Simulation summary

crystal	case	method	remark	¹⁷O quadrupole coupling C_Q (eQV_zz/h) [MHz]
low-density amorphous InGaZnO4 (5.53 g/cm³)	O atom (bonded to 2 Ga and 1 Zn; 2.81 Å from the defect) at interstitial H (charge -1; as H on metal; nearest metals Zn at 1.8 Å, In at 1.9 Å, Ga at 2.6 Å, Zn at 2.7 Å and Ga at 3.4 Å)	HSE06 on r2SCAN geometries	such values missed their lab check; a learned potential made the glass; usually not the lowest form at this charge	4.38